## tetragonal InGa2Te4 in I-4, neutral Vac_Ga defect, 35-atom cell
HSE06 hybrid DFT results
DOS within ~0.4 eV of E_F: 0.245 states/eV per atom